formula & space group & system & theory & remark & result \\
\hline
arsenic vacancy with an added hydrogen atom near the interface of Al$_{2}$O$_{3}$ deposited on cation-terminated In$_{0.5}$Ga$_{0.5}$As(001) & - & 7.9 Å into the In$_{0.5}$Ga$_{0.5}$As from interface 1, its upper cation-terminated (001) face against Al$_{2}$O$_{3}$ & r2SCAN meta-GGA & one site in one model; not checked against measurements & binding energy of H relative to a free H atom (positive if bound), charge state +1 before and after binding 2.03 eV; binding energy of H relative to a free H atom (positive if bound), charge state 0 before and after binding 2.88 eV; hydrogen binding energy referenced to the free atom (Fermi energy at the In$_{0.5}$Ga$_{0.5}$As valence-band maximum, positive if favourable) 2.39 eV; energy gain on capture of a neutral H atom from vacuum (Fermi level at the centre of the In$_{0.5}$Ga$_{0.5}$As gap, positive if exothermic) 2.48 eV; hydrogen binding energy referenced to the isolated atom in the n-type limit (Fermi energy at the CBM of In$_{0.5}$Ga$_{0.5}$As, positive if favorable) 2.58 eV \\
argutite (germanium oxide) & - & Ga–Si complex ($\mathrm{Ga_{Ge}}$–$\mathrm{Si_{Ge}}$), minimum-energy configuration at every charge state & HSEsol & the supercell may bias an open shell's anisotropy; not checked against measurements & slope of defect formation energy vs. (001) biaxial tensile strain, charge state +1, Fermi level at VBM -17 meV/%; strain coefficient of the formation energy for uniaxial stress along [100], tension positive, charge state q = +1, E$_{F}$ = VBM -4 meV/% \\
cobalt monosilicide & P2$_{1}$3 & unsupported 1.86-nm-thick nanosheet with (110) faces, made, 36 atomic layers thick, Si termination on both surfaces, each cut 0.58 Å above the underlying Co/Si plane, T = 300 K, I ∥ [001], atomic-sphere projection & r2SCAN meta-GGA & magnetic here, unlike the bulk, perhaps spuriously; functionals differ widely on its moments & relative contribution of atomic layer 1 from the top (silicon) to the ballistic conductance 1.0 %; ballistic conductance projected onto layer 2 from the top (Co + Si), normalized to the total 6.9 %; relative contribution of atomic layer 3 from the top (cobalt) to the ballistic conductance 4.5 %; relative contribution of atomic layer 4 from the top (cobalt) to the ballistic conductance 3.7 %; ballistic conductance projected onto layer 5 from the top (Co + Si), normalized to the total 4.7 %; relative contribution of atomic layer 6 from the top (silicon) to the ballistic conductance 0.4 % \\
H2O2 adsorbed on Ir(111) precovered with 1.9 (MeCp) per nm² & - & 1.61 nm² cell & RPBE//rev-vdW-DF2 & the same calculation in rev-vdW-DF2 missed its lab check on clean surfaces & binding energy to the surface (negative if bound) 0.01 eV \\
rutile tin(IV) oxide & - & In atom occupying a Sn lattice site ($\mathrm{In_{Sn}}$), charge 0, spin 1/2, about Cs symmetry, nucleus: Sn with 6 O at 2.04 to 2.07 Å, 4.74 Å from the atom with the most spin & HSE06 hybrid DFT & the isotropic part lacks core polarization & principal ¹¹⁹Sn hyperfine coupling constant of smallest magnitude 11.3 MHz; intermediate-magnitude principal value of the ¹¹⁹Sn hyperfine tensor 11.4 MHz; largest-magnitude principal value of the ¹¹⁹Sn hyperfine tensor 12.4 MHz \\
CO/NiSi$_{2}$(111) (Si-terminated, Si precoverage 15.6 nm⁻²) & - & simulation cell of 1.15 nm² in the surface plane & optB88-vdW//rev-vdW-DF2 & the same calculation in rev-vdW-DF2 missed its lab check on clean surfaces & binding energy to the surface (negative if bound) -0.14 eV \\
MFM capacitor at V = 0 (film: Pca21 Hf$_{0.5}$Zr$_{0.5}$O$_{2}$ (001), both electrodes: W (110)) & - & 8 cation planes thick, ordered alloy, bcc W strained to fit the film, abrupt single-domain model, polarization counted from cubic fluorite, with 1/2 O removed for each outermost cation at its top interface, polarized away from the top interface & RPBE on r2SCAN+rVV10 geometries & not checked against measurements & out-of-plane electric field E$_{z}$ inside the film (negative if antiparallel to P) 2.7 MV/cm \\
neutral 180-degree domain wall in single-layer GeS with the SnS structure & - & at +2% strain along the armchair axis with the other axis held, started on a row with an upper metal, two walls per 6 cells & r2SCAN+rVV10 & not checked against measurements; the wall may be at a saddle, and functionals differ widely & σ$_{DW}$ (negative if stripe domains are more stable) 238.07 meV/Å; polar displacement ratio u$_{max}$/u$_{0}$ (peak between walls over uniform layer) 1.07 \\
amorphous phase of In-Ga-Zn-O with 2:1:3 cation stoichiometry & - & O atom (bonded to 1 In and 2 Ga; 3.81 Å from the defect) at interstitial H (charge -1; as H on metal; nearest metals Zn at 1.7 Å, Ga at 1.8 Å, In at 2.6 Å, Ga at 3.0 Å and Zn at 3.0 Å) & r2SCAN meta-GGA & such values missed their lab check; a learned potential made the glass; usually not the lowest form at this charge & ¹⁷O quadrupolar coupling constant C_Q 4.59 MHz; electric field gradient asymmetry parameter 0.20 \\
platinum cobalt oxide & R$\bar{3}$m & - & r2SCAN + spin-orbit coupling & not checked against measurements & ballistic-limit conductance per cross-sectional area, current crossing the (0001) plane 0.00839 ×10¹⁵ S/m²; ballistic-limit conductance per cross-sectional area, current crossing the (10$\bar{1}$0) plane 0.403 ×10¹⁵ S/m²; ballistic-limit conductance per cross-sectional area, current crossing the (11$\bar{2}$0) plane 0.441 ×10¹⁵ S/m²; ballistic-limit conductance per cross-sectional area, current crossing the (10$\bar{1}$1) plane 0.399 ×10¹⁵ S/m²; ballistic conductance per area, mean over all planes 0.333 ×10¹⁵ S/m² \\
MoP(PF$_{3}$)$_{4}$* → MoP(PF$_{3}$)$_{3}$* + PF$_{3}$* on the Mo/N-terminated β-Mo$_{2}$N(001) surface & - & - & harmonic transition-state theory on r2SCAN+rVV10//rev-vdW-DF2 & the same calculation in rev-vdW-DF2 missed its lab check on barriers; a pose with a barely broken bond is lower; the barrier may be too low, as DFT didn't follow the whole path; an earlier saddle may be higher & log10(k$_{f}$/s⁻¹) at 200 °C 10.6; log10(k$_{f}$/s⁻¹) at 300 °C 11.0; log10(k$_{f}$/s⁻¹) at 400 °C 11.3 \\
a shorted capacitor of polar (Pca21) Hf0.5Zr0.5O2 (001) between Si-ended CoSi2(001) electrodes & - & 8 cation planes thick, ordered alloy, fluorite-type CoSi2 strained to fit the film, abrupt single-domain model, polarization counted from cubic fluorite, with 1/2 O removed and 1/2 N added for each outermost cation at its top interface, polarized away from the top interface & RPBE on r2SCAN+rVV10 geometries & not checked against measurements; the electrode is strained by up to 5.1%; includes any change in the interface's reconstruction & energy change from the stoichiometric interface (relative to O2 and N2 at 0 K, uncorrected) 3.04 eV per O replaced \\
trimolybdenum silicide & Pm$\bar{3}$n & unsupported 1.12-nm-thick nanosheet with (110) faces, made, 13 atomic layers thick, Si-terminated top and bottom, current in the [001] direction at 300 K & RPBE on rescaled r2SCAN geometries & not checked against measurements & ballistic electrical conductance per unit transverse length 8.16 G₀/nm; specific ballistic conductance G$_{b}$/A 0.559 ×10¹⁵ S/m²; bulk-normalized ballistic conductance per area 0.695; relative conductivity σ/σ$_{bulk}$ (constant-τ approximation, same τ for both) 0.472 \\
titanium disilicide & Cmcm & Ge atom occupying a Ti lattice site ($\mathrm{Ge_{Ti}}$), chemical-potential range limited by precipitation of the pure elements or by vacancies forming spontaneously, without other compounds as competing phases & RPBE on r2SCAN geometries & not checked against measurements & defect formation energy of dissolved Ge, Ti-rich chemical potentials, bulk Ge reference 4.38 eV; defect formation energy of dissolved Ge, Si-rich chemical potentials, bulk Ge reference 3.00 eV \\
amorphous Ga-Zn oxide (Ga:Zn = 1:1) & - & Zn atom (bonded to 4 O at 1.89 to 2.06 Å), defect-free, quenched sample 8 & r2SCAN meta-GGA & such values missed their lab check; a learned potential made the glass & C_Q (e²qQ/h) of ⁶⁷Zn 15.6 MHz; electric field gradient asymmetry parameter 0.28 \\
Nb(110) + 4.3 S/nm² (adsorbed on the bare surface) & - & reaction 1/2 S2(g) → S(surface), lateral cell area of 0.92 nm² & rev-vdW-DF2//r2SCAN+rVV10 & r2SCAN+rVV10 missed its lab check & mean energy change of the reaction on going from zero to this coverage -4.14 eV; mean energy change of the reaction on going from 3.3 nm⁻² to this coverage -4.10 eV \\
amorphous Ga-Zn oxide (Ga:Zn = 2:1) & - & Zn atom (bonded to 4 O; 3.36 Å from the defect) at interstitial H (charge -1; as H on metal; nearest metals Ga at 1.6 Å, Zn at 1.8 Å, Ga at 3.0 Å, Ga at 3.1 Å and Ga at 3.2 Å) & r2SCAN meta-GGA & not checked against measurements; a learned potential made the glass; usually not the lowest form at this charge; includes a lasting rearrangement of the glass; without the cell's charged background, about 0.2 eV higher per unit of positive charge; with the core hole its sign may differ & Zn 1s binding energy shift without final-state effects, relative to the Zn average in the defect-free film -0.34 eV; Zn 1s BE shift (initial state only, same atom, defective minus pristine) -0.14 eV \\
4H-SiC & P63mc & Cl on C's site next to interstitial N, in its lowest form at each charge & DD-r2SCAN & its two charges lie on unlike sites or axes; one charge would lose its carrier to a band; not checked against measurements & (0/−1) CTL above the VBM 3.60 eV; dε(0/-1)/dP, referenced to the VBM 7 meV/GPa; ∂(E$_{CBM}$ − ε(0/-1))/∂P -4 meV/GPa \\
wet-etch step in which aqueous HF$_{2}$⁻ breaks the Si-Sn bond of the SiGeSn cluster model SiH$_{2}$(OH)-SnH$_{3}$ & - & associative pathway, 3 additional explicit waters, etchant concentration 1 mol/L & r2SCAN-D4/SMD//B3LYP-D4 & this method missed its lab check; the change with temperature is unreliable; rough, as its top isn't a saddle & base-10 logarithm of the per-bond Eyring rate in s⁻¹ at 80 °C and an etchant concentration of 1 mol L⁻¹ 4.6 \\
amorphous In-Ga-Zn oxide (In:Ga:Zn = 4:1:1) & - & In atom (bonded to 6 O; 3.72 Å from the defect) at interstitial H (charge -1; as H on metal; nearest metals Ga at 1.6 Å, In at 2.8 Å, In at 3.1 Å, In at 3.3 Å and Ga at 3.3 Å) & r2SCAN meta-GGA & not checked against measurements; a learned potential made the glass; usually not the lowest form at this charge; without the cell's charged background, about 0.2 eV higher per unit of positive charge; with the core hole its sign may differ & In 1s binding energy shift without final-state effects, relative to the In average in the defect-free film -0.14 eV; In 1s BE shift (initial state only, same atom, defective minus pristine) -0.04 eV \\
α-cristobalite SiO2(101) with 4.9 single silanols per nm² & - & band of the Si-O stretch of OH bonded to Al and Si (one mode per cell) at the reacting site after the step Al-O-H* + HfCl4 → Al-O-HfCl3* + HCl (earlier: AlMe3 monomer binds at O-H and loses Me as CH4, then H2O replaces the grafted group's Me with OH, releasing CH4 (twice)), 1.6 nm² cell & DFT (PBEsol) & not checked against measurements; the product may have lower forms & I$_{IR}$ per cell (E ⊥ surface) 61 km/mol \\
fluorinated (10$\bar{1}$0)-oriented wurtzite ZnO, fluorine areal density 11.9×10¹⁴ cm⁻² & - & ligand transfer F* + Si(CH3)3(OCH3) → OCH3* + SiF(CH3)3, which hands OCH3 to a top Zn atom (originally bonded to 4 F and 1 O), lateral cell area of 1.34 nm² & rev-vdW-DF2//r2SCAN+rVV10 & not checked against measurements; the surface is metastable, as it has a lower form & pre-reaction adsorption energy, negative for a bound state -0.67 eV; reaction energy ΔE = E(separated products) − E(separated reactants) -0.47 eV; energy of reaction from the isolated reactants to the adsorbed products, without desorption -0.91 eV; ΔE$_{des}$ of the gaseous product 0.44 eV; energy change of reaction at infinite separation of reactants and products, using the lowest-energy form of the surface found -0.59 eV \\
tetragonal SrTiO3 & I4/mcm & Ag on Ti's site, charge 0, spin 1/2, about C1 symmetry, nucleus: O with 1 Ag at 1.97 Å, 1 Ti at 2.02 Å and 3 Sr at 2.59 to 2.83 Å, 1.97 Å from the atom with the most spin & DD-PBE0 on HSE06 geometries & this charge is never the stable one; some of the distortion may be the host's own & isotropic part of the ¹⁷O hyperfine tensor -13.1 MHz; uniaxial hyperfine constant b of the oxygen-17 nucleus (A∥ = a + 2b) -6.99 MHz; oxygen-17 quadrupole coupling constant (QCC) -9.45 MHz; net unpaired spin inside the atomic Voronoi polyhedron 0.038 electrons \\
monoclinic hafnium dioxide & P2$_{1}$/c & Lu–Nb complex ($\mathrm{Lu_{Hf}}$–$\mathrm{Nb_{Hf}}$), charge +1, spin 1/2, about C1 symmetry, nucleus: Nb with 7 O at 1.89 to 2.25 Å, part of the defect, 3.7 Å from the atom with the most spin & HSE06 hybrid DFT & - & net unpaired spin inside the atomic Voronoi polyhedron -0.002 electrons; atomic d spin population ρ$_{d}$ (PAW sphere) -0.002 electrons \\